We ran PET-OMat-S (machine-learned potential) on Co$_{11}$Ti$_5$ [P4mm] (under biaxial strain of +0.8% in the (100) plane) and found that its average volume per atom is 12.0 A^3/atom.